Calculated properties

zinc-blende GaP, pair made of silicon replacing gallium and tellurium replacing phosphorus (Si<sub>Ga</sub>–Te<sub>P</sub>), charge +1, spin 1/2, about C3v symmetry, nucleus: Te with 3 Ga at 2.64 Å and 1 Si at 2.87 Å, part of the defect, 2.87 Å from the atom with the most spin / HSE06 hybrid DFT (remark: this charge is never the stable one; the isotropic part lacks core polarization; in a test radical the isotropic part was over 25% off the all-electron value) / principal ¹²⁵Te hyperfine value (smallest in size) -1182 MHz / principal ¹²⁵Te hyperfine value (middle in size) -1182 MHz / principal ¹²⁵Te hyperfine value (largest in size) -1263 MHz